First-principles data

tetragonal CuAgBa₂Te₂F₂ (space group P4̄m2, tetragonal) by HSE06 → ε_∞ 5.55, refractive index 2.36, birefringence Δn 0.351, reflectivity below the band gap 0.163, electronic contribution to the polarizability 27.8 Å³ per formula unit
A15 V3Ir (space group Pm-3n), at 600 K by r2SCAN → median phonon mean free path for heat conduction 30 nm, median group speed of heat-conducting phonon modes 2.6 km/s, median lifetime of heat-carrying phonons 15 ps
orthorhombic Ag₃Ho₂CsTe₅ (space group Cmcm, orthorhombic), at 300 K by r²SCAN+rVV10 → median phonon mean free path for heat conduction 29 nm, median group speed of heat-conducting phonon modes 1.4 km/s, median lifetime of heat-carrying phonons 16 ps
rhombohedral IrNiSr₃O₆ (space group R3̄c, rhombohedral) by r²SCAN+U → √⟨u²⟩ per Cartesian component for Sr at 0 K 0.039 angstrom, √⟨u²⟩ per Cartesian component for Ni at 0 K 0.047 angstrom, √⟨u²⟩ per Cartesian component for Ir at 0 K 0.026 angstrom, √⟨u²⟩ per Cartesian component for O at 0 K 0.058 angstrom
monoclinic PdCaF₄ (space group P2₁/c, monoclinic) by r2SCAN (remark: has imaginary modes) → most imaginary phonon frequency -37 cm⁻¹, highest phonon frequency ω_max 488 cm⁻¹, highest Γ-point LO phonon wavenumber 488 cm⁻¹
hexagonal nickel nitride by r2SCAN → ρ(300 K) 29.0 micro-ohm cm [observed: Ni3N (hexagonal, P6322): resistivity 75 μΩ cm]
monoclinic LuO₂H₂Cl (space group P2₁/m, monoclinic) by r²SCAN+rVV10 and r²SCAN → frequency of the strongest IR mode 3687 cm⁻¹, absolute infrared intensity of the most intense band 848 km/mol, total infrared absorption intensity 3057 km/mol, frequency of the highest polar LO mode 3713 cm⁻¹
orthorhombic Rb₂Se₃ (space group Cmc2₁, orthorhombic), holes by r²SCAN+SOC (remark: The undoped crystal's own electrons and holes change the coefficient by 10 μV/K or more up to 10¹⁹ per cm³ at 900 K, and the second set's often at heavier doping and lower temperature too. Those values, of which some even have their sign reversed, hang on the gap, and on giving electrons and holes the same relaxation time. r2SCAN usually makes a gap too narrow. HSE06 gives these bands a gap of 1.55 eV) → Seebeck coefficient at 600 K and a carrier concentration of 1e+18 cm⁻³ 720 μV/K, Seebeck coefficient at 600 K and a carrier concentration of 1e+19 cm⁻³ 526 μV/K, Seebeck coefficient at 600 K and a carrier concentration of 1e+20 cm⁻³ 329 μV/K, Seebeck coefficient at 600 K and a carrier concentration of 1e+21 cm⁻³ 137 μV/K
β-tungsten monoboride, at 300 K by r2SCAN (remark: metallic, and in good metals electrons carry most of the heat; the lattice part leaves out scattering by electrons, so may be too high) → electronic thermal conductivity from the Wiedemann–Franz law at 300 K 56 W/(m·K), phononic part of the thermal conductivity 33 W/(m·K), κ_L (isotopically pure) 37 W/(m·K), lattice thermal conductivity of a polycrystal with 100 nm grains 18 W/(m·K), lattice contribution to the thermal diffusivity 11 mm²/s, heat capacity at constant volume (C_v) 3.01 MJ/(m³ K), heat-capacity-weighted relative anharmonic linewidth (% of phonon frequency) 0.92 [observed: WB (I41/amd): thermal conductivity 46.89 W/(m K)]
Zr3AlN (space group Cmcm), N 1s core level by HSE06 → core-electron binding energy (CEBE) measured from the Fermi level 396.60 eV
Cu3PSe2S2 (space group Pmn21) by r2SCAN → √⟨u²⟩ per Cartesian component for Cu at 0 K 0.053 angstrom, √⟨u²⟩ per Cartesian component for P at 0 K 0.046 angstrom, √⟨u²⟩ per Cartesian component for Se at 0 K 0.042 angstrom, √⟨u²⟩ per Cartesian component for S at 0 K 0.050 angstrom
orthorhombic WTaCa₂N₅ (space group Cmc2₁, orthorhombic) by r2SCAN (remark: signs depend on the cell's orientation) → ionic contribution to the clamped EO tensor element r33 -2.26 pm/V, ionic contribution to the clamped EO tensor element r51 1.61 pm/V, ionic contribution to the clamped EO tensor element r23 -3.02 pm/V, ionic contribution to the clamped EO tensor element r42 1.02 pm/V, ionic contribution to the clamped EO tensor element r13 -1.68 pm/V